Calculated properties

1. rhombohedral Co₃RuGeSi₃ (space group R3, no. 146): SevenNet-l3i5 (machine-learned potential) bulk modulus 179 GPa
2. tetragonal SrCd₂Ge₂ (space group I4/mmm, no. 139): r2SCAN E_form -0.36 eV per atom
3. orthorhombic LiNi₅F₁₂ (space group Cmmm, no. 65): PBE+U E_form -2.34 eV per atom
4. hexagonal W₃MoSe₈ (space group P-6m2, no. 187), [11-20] axis strained by +3%, remaining dimensions unchanged: r2SCAN+rVV10 me* 0.80 m₀
5. orthorhombic Nb₂CN (space group Pmm2, no. 25), +2% equibiaxial strain in (100): SevenNet-l3i5 (machine-learned potential) average volume per atom 11.8 Å3/atom
6. cubic ThB₁₂ (space group Fm-3m, no. 225), pressure: 10 GPa: PBEsol wavenumber of the lowest-lying optical phonon at the Brillouin zone centre (negative if imaginary) 267.4 cm^-1
7. Ga2HgSn (space group Cm): PBE DOS at the Fermi level 0.421 states/eV per atom
8. monoclinic Ge₃Si₅ (space group Cm, no. 8), -1.5% equibiaxial strain in (100): PET-OMat-S (machine-learned potential) strain energy 5.306 meV atom⁻¹, mean in-plane stress (negative in compression) -2.538 GPa
9. hexagonal InAlO₃ (space group P6₃/mmc, no. 194): PET-MAD-S 1.6 (machine-learned potential) bulk modulus 203 GPa
10. MgZn2O3 (space group P3m1), +2.25% biaxial strain in the (0001) plane: LDA average volume per atom 11.6 Å3/atom
11. tetragonal Li₄Cl₃Br (space group P4/mmm, no. 123): PBEsol me* 0.42 m₀
12. Hg2Cd4Se3Te3 (space group P3m1): PBE E_form -0.41 eV per atom
13. TaVSi2 (space group R-3m): r2SCAN E_form -0.01 eV per atom
14. monoclinic LiTiV₂O₆ (space group Cm, no. 8), -1.6% equibiaxial strain in (100): PBEsol lattice parameter a 12.50 Å, unit-cell edge length b 2.887 Å, lattice parameter c 5.757 Å, theoretical density 4.149 g cm⁻³, average nearest-neighbor distance ⟨dNN⟩ 1.935 Å, shortest Ti–neighbor distance in the first coordination shell 1.877 Å
15. BaSrTi2O6 (space group I4mm), -2% biaxial strain in the (100) plane: PBEsol strain energy 10.01 meV atom⁻¹, mean in-plane stress (negative in compression) -6.565 GPa
16. tetragonal TiMoRu₃Ir₃ (space group P4mm, no. 99): rSCAN (remark: doubtful: it includes the strain energy of another functional's geometry) E_form -0.35 eV per atom
17. SbGaN2 (space group P3m1): revPBE (remark: doubtful: it relaxed to a cell whose proportions differ from the given one's by over 8%) E_form 0.29 eV per atom
18. tetragonal Co₂NiPtCu₄ (space group P4mm, no. 99): revTPSS average volume per atom 11.5 Å3/atom
19. trigonal MgCo₇O₈ (space group P3m1, no. 156): LDA+U (remark: not the ground state) magnetization M 1.31 μB/atom
20. tetragonal Sr₂SnNbO₆ (space group P4/mmm, no. 123): MACE-MPA-0 (machine-learned potential) E_form -2.61 eV per atom
21. ScGaN2 (space group P3m1), on the lattice of ScAlN2: PET-MAD-S 1.6 (machine-learned potential) wavenumber of the lowest-lying optical phonon at the Brillouin zone centre (negative if imaginary) 147.3 cm^-1
22. hexagonal Sc₂AlBi₃ (space group P-6m2, no. 187): PBE E_form -0.30 eV per atom
23. hexagonal B₂NSb (space group P-6m2, no. 187): rVV10 E_form 1.59 eV per atom
24. Co2PtNi (space group Pmmm): r2SCAN magnetization M 1.25 μB/atom
25. monoclinic Ta₂Nb₃As₅ (space group C2/m, no. 12): r2SCAN average volume per atom 18.8 Å3/atom
26. face-centered cubic Ir: rSCAN elastic modulus C44 273.3 GPa, polycrystalline Poisson's ratio ν (Hill average) 0.241, polycrystalline longitudinal sound velocity 5.559 km s⁻¹, aggregate shear-wave velocity VS 3.245 km s⁻¹, Debye temperature from elastic constants 441.4 K; vs expt.: C44 256 GPa (single crystal, 300 K), Poisson's ratio 0.26 (fcc, 293 K), longitudinal speed of sound 5.444 km/s (298 K, quasi-isotropic), transverse speed of sound 3050 m/s (fcc), Debye temperature 420 K (cubic)
27. CoNi4Cu5 (space group P-6m2), -2.25% biaxial strain in the (0001) plane, other dimensions held: EAM (force field) strain energy 14.28 meV atom⁻¹, mean in-plane stress (negative in compression) -9.667 GPa
28. Ge3SiO8 (space group Cmmm), +0.5% biaxial strain in the (001) plane: PET-OMAD-S (machine-learned potential) average volume per atom 9.1 Å3/atom
29. tetragonal InNaO (space group P4/mmm, no. 123): LDA bulk modulus 66 GPa
30. orthorhombic Ti₃VO₈ (space group Cmmm, no. 65), -1.2% equibiaxial strain in (001): PBEsol magnetization M 0.08 μB/atom
31. monoclinic SnCdSeTe (space group Cm, no. 8), at the lattice parameters of SnGeSeTe: PBEsol theoretical VBM–CBM gap 0.00 eV
32. tetragonal InAlPSb (space group P-4m2, no. 115), uniaxial strain ε = -3% along [100]: WC strain energy 6.545 meV atom⁻¹, uniaxial normal stress (compression negative) -2.457 GPa